First-principles data

Calculations on the reaction Ir(C2H4)* → Ir* + C2H4* on Ir(111) precovered with 3.9 CO per nm² (cell cross-section 1.03 nm^2) with r2SCAN+rVV10//rev-vdW-DF2 (remark: the same calculation in rev-vdW-DF2 missed its lab check on clean surfaces' barriers; DFT didn't follow the whole path) yield an activation barrier from the adsorbed reactant of 1.42 eV and a reverse activation barrier from the separately adsorbed products of 0.31 eV.
With RPBE//rev-vdW-DF2, we obtain for the reaction CHCHCHC* → CCHCHC* + H* on Ru(10-11) an activation barrier from the adsorbed reactant of 0.45 eV.
Calculations on the dissociation of adsorbed CH3CH(CH3)NC(CH2)NCH(CH3)CH3 into adsorbed CH3CH(CH3)NCCH2 and CH3CH(CH3)N on the Si-terminated CoSi2(111) surface with RPBE//rev-vdW-DF2 yield an activation barrier from the adsorbed reactant of 0.72 eV.
Calculations on Ni(CO)2(ads) → Ni(CO)(ads) + CO(ads) on mixed-terminated (Al/Ni) NiAl(110) with r2SCAN+rVV10//rev-vdW-DF2 (remark: the same calculation in rev-vdW-DF2 missed its lab check) yield an activation barrier from the adsorbed reactant of 0.55 eV.
With r2SCAN+rVV10//rev-vdW-DF2, we obtain for CH2CHC_ad → CHCHC_ad + H_ad on δ-Ni2Si (100) (Ni-terminated, axes b < a < c) (remark: the same calculation in rev-vdW-DF2 missed its lab check) an activation barrier from the adsorbed reactant of 0.97 eV.
Calculations on CH2NH2(ads) → CH2NH(ads) + H(ads) on TiN(100) with mixed N/Ti termination with RPBE//rev-vdW-DF2 yield an activation barrier from the adsorbed reactant of 1.34 eV.
Calculations on the reaction SiN(CH3)2* → N(CH3)2* + Si* on Si-terminated MnP-type RhSi(011) (axes b < a < c) with rev-vdW-DF2 (remark: this method missed its lab check) yield an activation barrier from the adsorbed reactant of 0.11 eV.
Calculations on the reaction Rh(acac)(cod)* → Rh(acac)* + cod* on Rh(211) precovered with 11.2 H per nm² (1.78 nm² cell, acac: acetylacetonate, cod: 1,5-cyclooctadiene) with r2SCAN+rVV10//rev-vdW-DF2 (remark: the same calculation in rev-vdW-DF2 missed its lab check on clean surfaces' barriers; a lower path may have been missed; only an estimate, as no saddle converged; the slab's lower magnetic state isn't used) yield an activation barrier from the adsorbed reactant of 0.91 eV and an energy of the transition state relative to the gas-phase reactant of -1.81 eV.
With RPBE//rev-vdW-DF2, we obtain for the reaction CH3O* → HCHO* + H* on Si-terminated NbSi2(10-12) an activation barrier from the adsorbed reactant of 1.65 eV.
With optB88-vdW//rev-vdW-DF2, we obtain for the dissociation step *CCHCCHO → *CCHO + *CHC on the (321) facet of Mo (remark: the same calculation in rev-vdW-DF2 missed its lab check) an activation barrier from the adsorbed reactant of 0.63 eV.
Calculations on loss of one B atom from adsorbed BBB to the surface, forming B2* and B*, on Si-terminated TaSi2(10-12) with rev-vdW-DF2 (remark: this method missed its lab check; the surface itself rearranges; the saddle has no imaginary mode on a rigid slab) yield an activation barrier from the adsorbed reactant of 0.39 eV.
Calculations on the reaction cyclo[CH2CH2CH2CH2CH2CH2]* → cyclo[CH2CH2CH2CH2CH2CH]* + H* on Si-terminated hexagonal MoSi2(10-11) with RPBE//rev-vdW-DF2 (remark: the reactant is unbound in this method, so this means little) yield an activation barrier from the adsorbed reactant of 1.83 eV.
Calculations on H loss from cyclo[CH2CH2CH2CH2CH2]* to the surface, giving cyclo[CH2CH2CH2CH2CH]* + H*, on Cu(111) with optB88-vdW//rev-vdW-DF2 (remark: the same calculation in rev-vdW-DF2 missed its lab check) yield an activation barrier from the adsorbed reactant of 1.51 eV and an energy of the transition state relative to the gas-phase reactant of 0.97 eV.
With RPBE//rev-vdW-DF2, we obtain for the reaction SiFCH3* → SiCH3* + F* on Si-terminated C54-TiSi2(111) an activation barrier from the adsorbed reactant of 0.73 eV.
Calculations on the reaction Al(CH3O)I2* → Al(CH3O)I* + I* on Al-terminated Al3Ta(110) with r2SCAN+rVV10//rev-vdW-DF2 (remark: the same calculation in rev-vdW-DF2 missed its lab check) yield an activation barrier from the adsorbed reactant of 0.54 eV and an energy of the transition state relative to the gas-phase reactant of -2.72 eV.
With r2SCAN+rVV10//rev-vdW-DF2, we obtain for the decomposition of surface-bound SiHCl to surface-bound SiCl and hydrogen adatom on Co(0001) (remark: the same calculation in rev-vdW-DF2 missed its lab check; the path may rise further; only an estimate, as no saddle converged; further bonds break past the saddle) an activation barrier from the adsorbed reactant of 0.31 eV.